Formula	Symmetry	System	Method	E_vac − E_VBM [eV]
aluminum chloride	#12	(001) surface, 3 Cl termination above 2 Al, from the bulk band edges	DFT-HSE06	8.67